formula & symmetry & case & method & remark & result \\
\hline
half-Heusler MgNiBi & - & - & PBEsol + Boltzmann transport & the same calculation in r2SCAN missed its lab check & λ_mfp at 295 K, from ρλ/ρe-ph 11.7 nm; λe (current-weighted, T = 295 K) 12.3 nm \\
amorphous HfO2 film on amorphous InGaZn4O7 & - & O atom (bonded to 4 Hf at 2.05 to 2.63 Å; 1.7 Å into the amorphous HfO2 from the interface) in a stack & PBEsol ΔSCF on HSE06 geometries & atoms' shifts narrowly missed their lab check; one small model of the interface; includes this model's interface dipole & ΔEB(O 1s) referenced to the average line position inside the a-InGaZn4O7 layer -0.11 eV; initial-state contribution to the O 1s core-level shift relative to the mean line inside the amorphous InGaZn4O7 -0.51 eV; total minus initial-state O 1s core-level shift (both relative to the mean line inside the amorphous InGaZn4O7) 0.40 eV \\
amorphous In-Ga-Zn oxide (In:Ga:Zn = 4:2:3) & - & O atom (bonded to 1 In, 1 Ga and 1 Zn; 3.31 Å from the defect) at interstitial H (charge -1; as a hydroxyl; nearest metals Zn at 2.3 Å, Ga at 2.5 Å, Zn at 2.6 Å, In at 2.8 Å and Zn at 2.9 Å) & r²SCAN & not checked against measurements; a learned potential made the glass; it may ionize in a larger cell; metals trap two of the electrons, and in HSE06 such forms are almost never as stable as charge +1; includes a lasting rearrangement of the glass; without the cell's charged background, about 0.2 eV higher per unit of positive charge; with the core hole its sign may differ & initial-state O 1s core-level shift (CLS) from the mean O binding energy in the defect-free film 0.11 eV; initial-state ΔBE(O 1s) vs. the same atom without the defect 0.19 eV \\
bare Rh(111) & - & O atom (bonded to H and O, and to Rh of the surface) of intact adsorbed H2O2, coverage 1.01 per nm² & RPBE ΔSCF on r²SCAN+rVV10 geometries & at best metastable, as a reacted form is lower & EB(O 1s) (EF = 0, calibrated to one experimental line) 532.99 eV \\
polar orthorhombic (Pca21) HfO2 with Sn on 12.5% of the cation sites & - & stress-free, one quasi-random Hf28Sn4O64 cell, uniform polarization reversal with oxygen crossing the cation planes, through Pbcm & GGA-PBEsol & not checked against measurements & energy barrier to polarisation reversal, ΔEb 166.4 meV per formula unit; energy of the polarization-reversed state with respect to the starting state, for a fixed dopant arrangement 0.2 meV per formula unit; half of the polarisation reversal 2P_s along the c-axis 71.0 μC/cm2 \\
amorphous InGaZnO4 with a low mass density of 5.24 g cm⁻³ & - & O atom (bonded to 1 In, 1 Ga and 1 Zn; 3.55 Å from the defect) at interstitial H (charge -1; as a hydroxyl; nearest metals Ga at 2.5 Å, In at 2.6 Å, Zn at 2.8 Å, In at 3.0 Å and In at 3.1 Å) & r²SCAN & not checked against measurements; a learned potential made the glass; metals trap two of the electrons, and in HSE06 such forms are almost never as stable as charge +1; without the cell's charged background, about 0.2 eV higher per unit of positive charge; with the core hole its sign may differ & initial-state O 1s core-level shift (CLS) from the mean O binding energy in the defect-free film -0.03 eV; initial-state ΔBE(O 1s) vs. the same atom without the defect 0.13 eV \\
Zr2Au2In & P4/mbm & r2SCAN structure & r²SCAN + spin-orbit coupling & - & ballistic-limit conductance per cross-sectional area, current crossing the (001) plane 0.495 ×10¹⁵ S/m²; ballistic-limit conductance per cross-sectional area, current crossing the (100) plane 0.269 ×10¹⁵ S/m²; ballistic-limit conductance per cross-sectional area, current crossing the (110) plane 0.258 ×10¹⁵ S/m²; ballistic-limit conductance per cross-sectional area, current crossing the (101) plane 0.474 ×10¹⁵ S/m²; ballistic-limit conductance per cross-sectional area, current crossing the (111) plane 0.453 ×10¹⁵ S/m² \\
gaseous GeF3(PH3) & - & name: trifluoro(phosphine)germanium & ωB97M-V//ωB97X-D3(BJ) & not checked against measurements & EA_ad (anion is a loosely bound fragment complex) 3.82 eV \\
gas-phase dissociative ionization e⁻ + Ta(O)H(OiPr)2 → TaH(OiPr)2 + O⁺ + 2 e⁻ & - & - & ωB97M-V//ωB97X-D3(BJ) & not checked against measurements; a ground state's spin is unsure & thermochemical onset at 0 K 22.14 eV \\
InP(110) slab, initially bare, with F surface coverage of 10.9 atoms per square nanometre & - & removal of one surface atom as PF3(g), 1.47 nm² supercell & HSE06//r²SCAN+rVV10 & not checked against measurements; a rebuilt layer, which a real surface needn't reach; an upper bound & minimum removal energy over the sites sampled, any ligands coming from the surface 1.47 eV \\
Si & Fd-3m & ordered alloy with Sn on 1 of 16 Si sites, neutral Si15Sn cell of symmetry F-43m, in tension along [111], other stresses relaxed & r²SCAN & - & shortest Si–Si bond length at peak stress among bonds present in the unstrained crystal 2.37 angstrom; maximum Si-Si distance at maximum stress among pairs that are neighbors at zero strain 2.89 angstrom; minimum Si–Sn distance at maximum stress among atoms that are neighbors in the unstrained crystal 2.58 angstrom; maximum Si–Sn bond length at peak stress (bonds as defined in the unstrained crystal) 2.80 angstrom \\
wurtzite gallium nitride & - & rhenium incorporated on the gallium sublattice, M_tot = 2 μ_B at q = +2, M_tot = 1 μ_B at q = +1 & r²SCAN & such energies were too low in their lab check & vertical emission energy for radiative capture of an electron by the defect in charge state +2 0.25 eV; vertical photoionization energy for electron emission from charge state +1 1.28 eV; vertical emission energy for radiative hole capture at charge state +1 1.09 eV; vertical photoionization energy for hole emission from charge state +2 2.12 eV \\
T-phase (P42/nmc) Hf0.5Zr0.5O2 (001) film with 6 layers of metal ions and vacuum on both sides & - & indexed on a 3.6 × 3.6 × 5.2 Å cell, Hf and Zr in alternate planes, at +3% biaxial strain, bare, held to its symmetry & r²SCAN+rVV10 & not checked against measurements; keeps its phase only while its symmetry is held & mean cation–O bond length for 2-coordinate O at the surface 2.05 angstrom; average q_Bader of surface O bound to 2 cations -1.27 e; mean cation–O bond length for 3-coordinate O at the surface 2.16 angstrom; average q_Bader of surface O bound to 3 cations -1.34 e \\
single K atom on freestanding pristine monolayer GaSe & - & - & RPBE on r²SCAN+rVV10 geometries & the same calculation in r2SCAN+rVV10 missed its lab check & depth of the deepest binding site below the free-atom energy (positive if bound) 0.80 eV; transition-state energy relative to the isolated atom, for passage through the sheet 2.47 eV \\
a-HfO2 with a surface OH coverage of 6.7 per nm² & - & inhibitor layer of 1,2-ethanedithiol (bound by ethanedithiol + OH* → C2H5S2* + H2O), surface cell area 1.19 nm² & HSE06-D3(BJ)//r²SCAN+rVV10 & r2SCAN+rVV10 missed its lab check on layers' densities and losses; one patch of a glass that a learned potential made & differential reaction energy per molecule between coverages of 0 and 0.8 nm⁻² -0.46 eV; differential reaction energy per molecule between coverages of 0.8 and 1.7 nm⁻² -0.49 eV; differential reaction energy per molecule between coverages of 1.7 and 2.5 nm⁻² -0.90 eV \\
*Si3H8 → *SiH3SiH2 + *SiH3 on the Si-terminated (111) facet of NiSi2 & - & - & harmonic transition-state theory on r²SCAN+rVV10//rev-vdW-DF2 & the same calculation in rev-vdW-DF2 missed its lab check on barriers & base-10 logarithm of the forward reaction rate constant in s⁻¹ at 200 °C 3.2; base-10 logarithm of the forward reaction rate constant in s⁻¹ at 300 °C 4.7; base-10 logarithm of the forward reaction rate constant in s⁻¹ at 400 °C 5.8; log10 of the reverse reaction rate per site in s⁻¹ at unit coverages and 300 °C -6.0; log10 of the reaction probability per gas-surface collision at 300 °C -7.7 \\
the aqueous reaction HF + GeH3(OH) → H2O + GeH3F & - & undissociated molecules at 1 mol/L in pure water, no explicit solvent & r²SCAN-D4/SMD//B3LYP-D4 & checked against only a few measurements; the continuum hydrates HF too weakly & free energy of reaction ΔGr (T = 25 °C) -32.0 kJ mol⁻¹ \\
a-SiO2 with a surface OH coverage of 4.1 per nm² & - & reaction [C5H9O2]* + Hf(NMe2)4 → NMe2* + [C5H9O2]Hf(NMe2)3 (Hf(NMe2)4 = tetrakis(dimethylamido)hafnium) at a full inhibitor layer of pivalic acid (bound by tBuCOOH + OH* → C5H9O2* + H2O; 2.8 per nm²), in-plane cell area 1.45 nm², pressure of the gas 10 Pa & transition-state theory on rev-vdW-DF2//r²SCAN+rVV10 & not checked against measurements; an unconfirmed saddle; one patch of a glass that a learned potential made; the slab has a lower form; with estimated vibrations & log10 of the first-order rate constant for reaction of the adsorbed species, in s⁻¹, at 250 °C -10.8 \\
rhombohedral La2Zn17 & R-3m, No. 166 & structure optimized with r2SCAN & HSE06 + Boltzmann transport with a constant mean free path & not checked against measurements & relative resistivity change in a transverse magnetic field (orbital effect, averaged over three axes, B times mean free path of 100 T nm) 4.2 %; relative resistivity change in a transverse magnetic field (orbital effect, averaged over three axes, B times mean free path of 1000 T nm) 100 %; three-axis-averaged longitudinal orbital magnetoresistance at Bλ = 100 T·nm 2.3 %; three-axis-averaged longitudinal orbital magnetoresistance at Bλ = 1000 T·nm 29 % \\
a-Si3N4 surface bearing 4.3 NH2 groups and 4.3 NH groups per nm² & - & reaction N-H* + HfCl4 → N-HfCl3* + HCl at a full inhibitor layer of dichlorodimethylsilane (bound by SiMe2Cl2 + H* → SiC2H6Cl* + HCl; 2.6 per nm²), less one molecule per cell,, surface cell area 1.16 nm² & r²SCAN+rVV10 & not checked against measurements; from a constrained structure, not a true saddle; its edge-sharing tetrahedra may be unusually reactive; one patch of a glass that a learned potential made; the products lie above the transition state; the slab has a lower form & ETS relative to the separated reactants -0.52 eV; change in transition-state energy on inhibition, inhibited minus uninhibited, most favourable site on each surface 0.77 eV \\
Pd_2 supported on single-layer h-BN & - & not reacted with the substrate & GGA-PBEsol & the same calculation in r2SCAN+rVV10 missed its lab check & energy of the heaped or upright form less the flat-lying form 0.85 eV \\
gas-phase reaction Rh(acac)(C2H4)2 → Rh(acac)(C2H4) + C2H4 & - & acac: acetylacetonato & ωB97M-V//PBE0-D3(BJ) & not checked against measurements & bond dissociation energy at 298 K (as an enthalpy) 163.0 kJ mol⁻¹; Gibbs free energy of reaction at 298 K and 1 bar 109 kJ mol⁻¹; Gibbs free energy of reaction at 500 K and 1 bar 72 kJ mol⁻¹; Gibbs free energy of reaction at 700 K and 1 bar 36 kJ mol⁻¹ \\
180° domain boundary on (11-20) in wurtzite Zn0.917Be0.083O & - & armchair polarity-inversion boundary, single sample of random alloy occupancy over 240 sites & r²SCAN+rVV10 & - & mean Zn bond length inside a domain 1.965 angstrom; mean Be bond length inside a domain 1.694 angstrom; mean bond distance around Zn atoms at the domain wall 1.964 angstrom; mean bond distance around Be atoms at the domain wall 1.690 angstrom \\
amorphous 1:1:2 indium-gallium-zinc oxide & - & 18 Ga atoms, pristine, quenched model 5 & HSE06 on r²SCAN geometries & such values missed their lab check; a learned potential made the glass & avg. ⁷¹Ga QCC magnitude (C_Q, all sites) 14.0 MHz; ⟨abs(C_Q)⟩ of ⁷¹Ga over the 17 sites with 4 Ga–O bonds each 13.6 MHz \\
amorphous 3:1:1 indium-gallium-zinc oxide & - & O atom (bonded to 3 In; 3.05 Å from the defect) at interstitial H (charge -1; as H on metal; nearest metals In at 1.9 Å, In at 2.0 Å, In at 2.7 Å, Zn at 2.9 Å and In at 3.2 Å) & r²SCAN & such values missed their lab check; a learned potential made the glass; usually not the lowest form at this charge; includes a lasting rearrangement of the glass & ¹⁷O QCC (C_Q) 5.45 MHz; electric-field-gradient (EFG) asymmetry η 0.23 \\
gas-phase reaction NbCl4(NEtMe) → NbCl4 + NEtMe & - & - & CCSD(T)//PBE0-D3(BJ) & not checked against measurements & bond dissociation energy at 298 K (as an enthalpy) 257.8 kJ mol⁻¹ \\
otherwise H-covered 3C-SiC(001)-2×1 & - & band of the Si-H stretch of SiH bonded to two C and Si (one mode per cell) at the reacting site after the step C2H2(g) → C2H2* (at the two atoms of one dimer (bare Si and bare Si)), 1.5 nm² surface cell & r²SCAN+rVV10 & the product may have lower forms & mean bond length ⟨r⟩ of the stretching bonds 1.492 angstrom; Cartesian IFC between the bonded atoms in the bond direction 15.7 eV/Å² \\
amorphous Ga-Zn oxide (Ga:Zn = 2:1) & - & O atom (neighbours Ga at 1.87 Å (which has 5 O), Zn at 1.87 Å (3 O), Zn at 1.93 Å (4 O)), defect-free, quenched sample 2 & r²SCAN ΔSCF & not checked against measurements; a learned potential made the glass & O 1s core-level shift (CLS) from the mean O binding energy in the pristine film -0.50 eV \\
the aqueous equilibrium [Hf(C3H2O4)(OH)2(H2O)3] ⇌ [Hf(C3H2O4)(OH)3(H2O)]⁻ + H2O + H⁺ & - & ligand, in any protonation state: malonate & LC-ωPBE-D3(BJ)/SMD//B3LYP-D4 with no outer waters and a literature proton hydration energy & the same calculation in ωB97M-V/SMD missed its lab check; the method's mean absolute error on like measurements is 4.1 log units & pK_a at 25 °C 2.1 \\
bond-breaking step MoO2Br2* → MoO2Br* + bromine adatom on molybdenum (110) with a preadsorbed CH3 density of 7.1 nm⁻² & - & supercell area of 1.12 nm² & harmonic transition-state theory on r²SCAN+rVV10//rev-vdW-DF2 & the same calculation in rev-vdW-DF2 missed its lab check on clean surfaces' barriers; only an estimate, as no saddle converged; may be too fast, as any rise to the separated fragments isn't counted & base-10 logarithm of the forward reaction rate constant in s⁻¹ at 200 °C 5.3; base-10 logarithm of the forward reaction rate constant in s⁻¹ at 300 °C 6.5; base-10 logarithm of the forward reaction rate constant in s⁻¹ at 400 °C 7.4; log10 of the probability of reaction per impinging gas molecule at 300 °C, provided the layer does not block it 0.0 \\
uncharged aqueous species [Co(C6H6O7)(H2O)3] & - & octahedral, quartet, ligand bound by 1 alcohol OH and 2 carboxyl O, protonated at carboxyl O and coordinated alcohol O; ligand, in any protonation state: citrate & ωB97M-V/SMD//B3LYP-D4 with no outer waters & - & q_IAO(Co) 1.41 e; intrinsic atomic orbital charge on the citrate ligand -1.66 e; ⟨q_IAO⟩ of the H₂O ligands 0.09 e; partial charge on the most positive H atom from intrinsic atomic orbital analysis 0.434 e; spin population at the Co center 2.78 \\
amorphous 1:2:1 indium-gallium-zinc oxide & - & In atom (bonded to 5 O; 3.67 Å from the defect) at interstitial H (charge -1; as H on metal; nearest metals Ga at 1.6 Å, Ga at 2.4 Å, Ga at 2.7 Å, Ga at 2.8 Å and Zn at 3.4 Å) & r²SCAN & such values missed their lab check, which had only other elements; a learned potential made the glass; usually not the lowest form at this charge & nuclear quadrupole interaction constant C_Q(¹¹⁵In) 88 MHz; electric-field-gradient (EFG) asymmetry η 0.52 \\